{"formula": "gaseous CHCl2Br", "case": "name: bromodichloromethane", "xc": "binary-encounter-Bethe (BEB) theory on G0W0 levels//ωB97X-D3(BJ)", "remark": "not checked against measurements", "electron energy at the peak of the ionization cross section [eV]": 68}
{"formula": "β-Si3N4(0001) with 6.0 NH2 and 6.0 NH per nm²", "case": "band of the Hf-N stretch of NH2 bonded to Hf (one mode per cell) at the reacting site before the step N-Hf(NH2)(NEtMe)2* + NH3 → N-Hf(NH2)2(NEtMe)* + HNEtMe (earlier: Hf(NEtMe)4 binds at N-H and loses NEtMe as HNEtMe, then NH3 replaces the grafted group's NEtMe with NH2, releasing HNEtMe), 1.5 nm² cell", "xc": "r²SCAN+rVV10", "mean length of the stretching bonds [Å]": 2.102, "Cartesian force constant between the bond's two atoms (along the bond) [eV/Å²]": 13.5}
{"formula": "cubic ruthenium", "sg": "Fm-3m, No. 225", "case": "biaxial tension, ε_xx = ε_yy, σ_zz = 0, z ⊥ (110)", "xc": "RPBE", "remark": "past the first instability in r2SCAN", "mean in-plane true stress (at 16% biaxial strain) [GPa]": 38.8}
{"formula": "uncoated AlN(10-10) substrate", "case": "ordered monolayer of the sulfonic acid C12H26O3S (R-SO3H → RSO3* + H*, R = dodecyl, H* on a surface anion), surface density 3.24 molecules per nm², 1 in each cell", "xc": "rev-vdW-DF2", "remark": "this kind of calculation missed its lab check; such tilts were far too large", "tilt of the tails from the surface normal [degrees]": 51}
{"formula": "α-cristobalite SiO2(101) with 4.9 single silanols per nm²", "case": "reaction In-O-H* + SiH3(NiPr2) → In-O-SiH3* + HNiPr2 (next cycle's ligand exchange; following O-H* + InMe3 → O-InMe2* + CH4 and then O-InMe2* + H2O → O-InMe(OH)* + CH4 and then O-InMe(OH)* + H2O → O-In(OH)2* + CH4; the grafted In is bonded to one O and one OH of the surface), 1.63 nm² cell", "xc": "HSE06-D3(BJ)//r²SCAN+rVV10", "remark": "not checked against measurements; the starting surface has a lower form", "adsorption energy before reaction (negative if bound) [eV]": -0.58}
{"formula": "amorphous phase of Y2Si2O7", "case": "reaction Si-O + NH3 → Si-NH2 + H-O of one molecule with one Si-O bond, attack on Si bonded to 4 O, cleaving one typical 1.67 Å bond to O that bridges 2 Si at 123°", "xc": "r²SCAN+rVV10", "remark": "this method missed its lab check on reaction energies; a learned potential made the glass; other bonds change too; the search is unsure in glasses with a metal", "free energy of reaction (each gas at 1 bar, 25 °C) [eV]": 1.85, "free energy of reaction (each gas at 1 bar, 400 °C) [eV]": 2.52, "free energy of reaction (each gas at 1 bar, 900 °C) [eV]": 3.37}
{"formula": "Nb2N", "sg": "P-31m", "case": "interstitial Pt", "xc": "DFT-r2SCAN", "remark": "not checked against measurements; a lower, disordered structure isn't counted", "solution energy (against bulk Pt) [eV]": 5.50}
{"formula": "the aqueous cleavage of the Si-C bond of SiF3-CH2Si(OH)3 (a cluster model of SiC or SiCO) by water", "case": "3 further explicit waters, in pure water, associative path", "xc": "LC-ωPBE-D3(BJ)/SMD//B3LYP-D4", "remark": "this method missed its lab check", "Gibbs energy barrier at 25 °C (largest rise from the reactants or any minimum reached first) [kJ/mol]": 154.4, "log10 of the Eyring rate per bond in s⁻¹ (25 °C, in pure water)": -14.3}
{"formula": "amorphous indium-gallium oxide (2:1 In:Ga)", "case": "O atom (neighbours Ga at 1.89 Å (which has 4 O), Ga at 1.95 Å (5 O), In at 2.11 Å (6 O)), quenched sample no. 8, free of defects, convolved with a 1 eV broadening function, energies calibrated on the observed peak of ZnO", "xc": "r²SCAN with a full core hole", "remark": "such values missed their lab check; a learned potential made the glass", "onset of the O K-edge absorption (where the cross-section reaches 0.25 Mb) [eV]": 532.86, "centroid of the O K-edge absorption (over 528 to 548 eV) [eV]": 538.50, "peak energy of the O K-edge absorption (1st of 2 peaks) [eV]": 535.1, "peak energy of the O K-edge absorption (2nd of 2 peaks) [eV]": 546.3}
{"formula": "tetragonal titanium trialuminide", "sg": "I4/mmm, No. 139", "case": "free-standing wire, 0.43 nm across and running along [001],, D0_22, 8-atom repeat unit (Al6Ti2)", "xc": "DFT-r2SCAN", "remark": "not checked against measurements; partly reconstructed from the ideal cut; magnetic here, unlike the bulk, perhaps spuriously", "excess energy over the bulk crystal (0 K) [eV/atom]": 1.855, "excess energy per nominal surface area (0 K) [J/m²]": 2.05}
{"formula": "interstitial H near the interface of SiO2 on Si0.5Ge0.5(001) strained to Si", "case": "0.6 Å inside a-SiO2 from interface 1, Si coordination number 2 (q = +1) and 1 (q = -1)", "xc": "DFT-HSE06", "remark": "one site in one model; a metastable level; its rebonding leaves an atom further out short of a bond; this method missed its lab check", "transition level above valence band of amorphous SiO2 (0/-1) [eV]": 4.11, "transition level below conduction band of amorphous SiO2 (0/-1) [eV]": 3.36}
{"formula": "interstitial F atom close to the interface between SiO2 and Si(001) (model no. 2)", "case": "interface 1, 1.3 Å deep in Si, 2 bonded Si neighbours when charged +1, 1 when charged -1", "xc": "DFT-HSE06", "remark": "one site in one model; its rebonding leaves an atom further out short of a bond; the defect moves or rebonds away from this site; its depth differs with its charge", "net spin moment (charge state -1) [μB]": 0.00, "length of the F atom's shortest bond, to Si (charge state -1) [Å]": 1.606, "intrinsic atomic orbital (IAO) charge of the F atom (charge state -1) [e]": -0.55}
{"formula": "monoclinic zirconium dioxide", "case": "Pt atom occupying a Zr lattice site, spin magnetic moments of 0 and 1 μB in charge states 0 and -1, respectively", "xc": "DFT-HSE06", "remark": "one charge is never the lowest (negative U)", "transition level above valence band (0/-1) [eV]": 3.34, "transition level below conduction band (0/-1) [eV]": 1.95}
{"formula": "a-In–Ga–Zn–O with cation ratio In:Ga:Zn = 3:1:2", "case": "Ga atom (with a share of the trapped electrons; neighbours O at 1.88, 1.88, 2.08 and 2.14 Å; nearest metal In at 2.71 Å; 1.79 Å from the defect) at an O vacancy with one H 2.3 Å away (charge -1; as H on metal; the missing O was bonded to 3 In and 1 Ga; the metals nearest to the vacant site are Ga at 1.8 Å, In at 2.1 Å, In at 2.3 Å, In at 2.7 Å and Zn at 3.0 Å)", "xc": "HSE06 on r²SCAN geometries", "remark": "such values missed their lab check; a learned potential made the glass; the structure isn't a minimum in HSE06; it may ionize in a larger cell; metals trap two of the electrons, and in HSE06 such forms are almost never as stable as charge +1; the sign means little, as η is near 1", "quadrupole coupling C_Q of ⁷¹Ga [MHz]": -19.6, "field-gradient asymmetry η": 0.92}
{"formula": "OH-terminated α-Al2O3(0001) with a bridging-OH coverage of 15.3 per nm²", "case": "reaction O-H* + O-AlBr2* → (O)2AlBr* + HBr (later ligand exchange; following O-H* + AlBr3 → O-AlBr2* + HBr; the grafted Al is bonded to one O and two OH of the surface), surface cell area 1.37 nm²", "xc": "r²SCAN+rVV10", "remark": "not checked against measurements", "reaction energy (to the separated products) [eV]": 0.80, "reaction energy (to the adsorbed products, before desorption) [eV]": 0.37, "desorption energy of the gaseous product [eV]": 0.43}
{"formula": "monoclinic HfO2", "sg": "P21/c", "case": "interstitial Ni, net spin 1 μB at charge -1 and 0 μB at charge -2", "xc": "DD-r²SCAN", "remark": "one charge is never the lowest (negative U); a lower electronic state was found; the host also self-traps holes; such values missed their lab check", "vertical emission energy if radiative (hole capture at charge -2) [eV]": 3.81}